the reaction NbF5(g) + 13/4 Si3H8(g) → NbSi2(s) + 5/4 SiF4(g) + 13/2 SiH4(g) by r2SCAN+rVV10//rev-vdW-DF2 (remark: this method missed its lab check, putting depositions too far uphill) → ZPE-uncorrected reaction energy (electronic energies only) -4.58 eV, thermodynamic driving force as ΔG of reaction at 200 °C, each gas at 1 bar -5.90 eV, thermodynamic driving force as ΔG of reaction at 300 °C, each gas at 1 bar -6.14 eV, thermodynamic driving force as ΔG of reaction at 400 °C, each gas at 1 bar -6.37 eV
single Mo adatom on α-cristobalite SiO2(101) with 4.9 F per nm², non-reacted adsorption configuration by rev-vdW-DF2 (remark: the same calculation in r2SCAN+rVV10 missed its lab check; rests on an intact structure that is metastable against reacting with the surface) → −E_ads, relative to the free atom (positive for stable adsorption) 0.20 eV
the reaction HN(CH3)2* → N(CH3)2* + H* on Si-terminated PtSi(011) (axes b < a < c) by RPBE//rev-vdW-DF2 (remark: not checked against measurements) → energy change of the surface reaction, each species adsorbed on its own -0.49 eV
Σ25 (534)[11-2] symmetric tilt grain boundary in CsCl-type IrAl by PBEsol + SOC + Landauer transport (remark: the same calculation in r2SCAN missed its lab check on pure metals' clean boundaries; may not be converged) → specific resistance (resistance × area) 8.82 fΩ m², ⟨R⟩, average electron reflection probability 73.0 %, G/A (Landauer) 0.08281 ×10¹⁵ S/m²
pristine TiN(100) surface, reaction SiH4 → SiH3* + H* (dissociative adsorption), slab model with a 1.16 nm² lateral cell by rev-vdW-DF2//r2SCAN+rVV10 (remark: not checked against measurements; its electronic state is in doubt) → adsorption energy before reaction (negative if bound) -0.36 eV, reaction energy relative to the separated reactants -0.01 eV
gas-phase ion-pair formation e⁻ + RhMeCl2 → RhCl2⁻ + CH3⁺ + e⁻ by B2GP-PLYP-D3(BJ)//ωB97X-D3(BJ) (remark: not checked against measurements; a ground state's spin is unsure) → reaction threshold energy from thermochemistry at 0 K 8.33 eV
dissociation of adsorbed cyclo[C(CH2CH3)(SiH2)CHCHCHCH] into adsorbed EtCp and SiH2 on the Si-terminated (111) surface of NiSi2 by optB88-vdW//rev-vdW-DF2 (remark: the same calculation in rev-vdW-DF2 missed its lab check) → activation energy from the adsorbed reactant 1.05 eV
clean (0001) facet of Ru, reaction [C4H7O2]* + Ru(EtCp)2 → EtCp* + [C4H7O2]Ru(EtCp)* (Ru(EtCp)2 = bis(ethylcyclopentadienyl)ruthenium) at a full inhibitor layer of butanoic acid (bound by nPrCOOH → C4H7O2* + ½ H2; 6.3 per nm²), less one molecule per cell,, cell footprint 1.57 nm², gas pressure set to 10 Pa by transition-state theory on rev-vdW-DF2//r2SCAN+rVV10 (remark: not checked against measurements; from a constrained structure, not a true saddle; the final products' energy is unknown; with estimated vibrations) → lg(r_net / s⁻¹) per site, competing pathways excluded, T = 150 °C -87.1, lg(r_net / s⁻¹) per site, competing pathways excluded, T = 250 °C -70.8, lg(r_net / s⁻¹) per site, competing pathways excluded, T = 350 °C -59.6
CuCl2(001) surface, reaction Cu(en)* + 2 Cl* → Cu vacancy + CuCl2(en)(g) (en = ethylenediamine) at a top Cu atom (originally bonded to 4 Cl), periodic surface cell, 1.67 nm² in area by HSE06-D3(BJ)//r2SCAN+rVV10 (remark: not checked against measurements; a lower magnetic state may exist; its electronic state is in doubt) → energy required for desorption of the etch product 2.68 eV
amorphous In-Ga-Zn-O (In:Ga:Zn = 1:1:4), H atom (neighbours Zn at 1.60 Å (which has 3 O), Zn at 1.73 Å (4 O); nearest O at 2.62 and 2.72 Å) at interstitial H (charge -1; as H on metal; nearest metals Zn at 1.6 Å, Zn at 1.7 Å, Zn at 2.9 Å, Ga at 3.2 Å and In at 3.5 Å) by LAK on r2SCAN geometries (remark: such values missed their lab check, which had only other elements; a learned potential made the glass; usually not the lowest form at this charge; includes a lasting rearrangement of the glass) → electric quadrupole coupling constant C_Q of the ²H nucleus 0.063 MHz, electric field gradient asymmetry parameter 0.54
hydrogenated amorphous silicon carbide (SiC:H) with 42% H (modelled as Si40C44H60), reaction Si-H + H2 → Si-H + H2 of one molecule with one Si-H bond, at one 1.48 Å bond picked as typical, with the attacked Si bonded to H at 1.48, C at 1.85, C at 1.87 and C at 1.89 Å, and the leaving H to 1 Si, in the product by r2SCAN+rVV10 (remark: the glass is a bond-switching model) → distance of the molecule's attacking hydrogen atom from the attacked silicon atom 1.48 angstrom
NH3 on N(CH3)2-precovered Mo(110) (4.5 N(CH3)2/nm²), slab area 1.12 × 10⁻¹⁴ cm² per cell by RPBE//rev-vdW-DF2 (remark: the same calculation in rev-vdW-DF2 missed its lab check on clean surfaces; the layer rearranges into a higher form than its reference, and a lower one may exist) → adsorption energy ΔE_ads (exothermic negative) 0.22 eV, E_ads − E_ads(clean surface), positive if weaker 0.88 eV